crystal	symmetry	system	functional	calculated lowest direct band-gap energy E_dir [eV]
GeSi₃O₈	P3	+1.6% [0001] uniaxial strain	HSE06+D3(BJ)	6.625